Within r2SCAN, a nearest-neighbor F_i–Pt_Si pair in diamond cubic Si (Fd-3m) (charge 0, C1 but nearly Cs symmetry, atom: the defect's F, with 2 Si as neighbours) is found to have a single-atom spring constant k_max along the stiffest direction with all other atoms clamped of 17.1 eV/Å², an on-site force constant along the intermediate principal axis (all other atoms fixed) of 1.36 eV/Å² and an on-site IFC (softest axis, other atoms fixed) of 1.07 eV/Å². Within r²SCAN+rVV10, a C atom (in a molecule with no bond to the surface; bonded to 3 H and C) of intact adsorbed BuPO3H2 on (101) face of alpha-cristobalite SiO2 carrying 4.9 hydroxyls per square nanometre as single silanols (coverage = 0.61/nm2) is found to have a C-H bond distance of 1.09 Å, a C–C bond length of 1.52 Å and a perpendicular height above the outermost heavy atom of the adsorbate-free substrate of 3.8 Å. Within r²SCAN+rVV10//rev-vdW-DF2, the reaction CH3N(C)CH2C* → CH3N(C)CHC* + H* on Ni(111) (remark: not checked against measurements) is found to have a reaction energy with each species adsorbed separately of -0.06 eV. Within HSE06-D3//r²SCAN+rVV10, SiMe3(NMe2) adsorbed on amorphous InGaZnO4 with 6.9 OH per nm² (intact molecule, surface coverage 0.86 nm^-2) (remark: not checked against measurements; one small patch, and a learned potential made the glass; the surface is metastable, as it has a lower form) is found to have an adsorption energy (negative if bound) of -1.07 eV. the N_O defect in a-In-Ga-Zn-O with a cation ratio of In:Ga:Zn = 10:1:1 (O site originally coordinated by four In atoms at 2.09, 2.15, 2.26 and 2.42 Å) was studied in HISS (remark: a learned potential made the glass; not checked against measurements, and a related check on crystals missed; a single hole may be bound too weakly; one site in one model), where its E_CBM - E(0/-1) equals 0.87 eV and its E(0/-1) - E_VBM equals 2.12 eV. the gas-phase ligand-exchange TS for MoO2F2 + Si2H6 → MoH(O)2F + SiH3SiH2F (on the singlet potential energy surface) was studied in ωB97X-D3(BJ), where its magnitude of ν_imag equals 180 cm⁻¹, its length of the extra molybdenum-silicon bond connecting the two reaction partners equals 3.05 Å, its Mayer bond index of the additional Mo–Si bond joining the two reactants equals 0.20 and its net charge of the first reactant fragment from Hirshfeld population analysis equals -0.07 e. SiCl4 on rutile TiO2(110) with a chlorinated surface of 2.6 terminal and 2.6 bridging Cl per nm² (intact molecule, surface coverage 0.87 nm^-2) was studied in ωB97M-V//r²SCAN+rVV10 (remark: not checked against measurements; depends on the slab's thickness), where its adsorption energy (negative if bound) equals -0.63 eV. Within PBEsol, tetragonal (P42/nmc) HfO2 with Y on 3.12% of the cation sites and Nb on 3.12% of the cation sites (stress-free, one quasi-random Hf30YNbO64 cell) (remark: the same calculation in r2SCAN+rVV10 missed its lab check; functionals disagree widely) is found to have a ⟨ε^S⟩, static relative permittivity of 77.7, a lowest eigenvalue of the clamped static dielectric tensor of 19.0, a middle eigenvalue of the static dielectric tensor at fixed strain of 100.8 and a highest principal static relative permittivity at constant strain of 113.5.